Simulation summary

crystal & space group & case & functional & net magnetic moment [μB/atom] \\
\hline
Cs$_4$IrO$_4$ & C2/m & (010) facet, film thickness 6.7 Å & r²SCAN & 0.3 \\